First-principles data

Calculations on a (110)-oriented film of CrTi2Te4 (about 7 Å thick (on the ordered crystal's own axes), with S for the outermost Te) with GGA-PBEsol yield an average nearest-neighbor distance ⟨dNN⟩ of 2.478 Å, a distance between the outermost atomic planes of 5.737 Å and a minimum distance d_min from a substitution site to any atom in the rest of the slab of 2.348 Å.
With HSE06+D3, we obtain for a 2D slab of GaGeSe (R-3m, No. 166) (1 layer) an average nearest-neighbor distance ⟨dNN⟩ of 2.441 Å, a distance between the outermost atomic planes of 7.931 Å and a unit cell dimension a of 3.873 Å.
With r²SCAN, we obtain for the (010) Pd8AgZn2 surface (Immm, No. 71) (10.3 Å film) an average nearest-neighbor distance ⟨dNN⟩ of 2.597 Å, a film thickness t from the outermost nuclear positions of 9.474 Å and a minimum atomic pair distance r_min of 2.532 Å.
With r²SCAN, we obtain for the (10-11) surface of W7Co6 (R-3m) (8.1 Å film) an average nearest-neighbor distance ⟨dNN⟩ of 2.436 Å, a film thickness t from the outermost nuclear positions of 7.422 Å and a minimum atomic pair distance r_min of 2.256 Å.